Computed values

Q: What does LDA give for CsCl-type CsAu [Pm-3m] (remark: without LO-TO splitting)?
A: The highest optical phonon frequency at Γ is 68 cm⁻¹.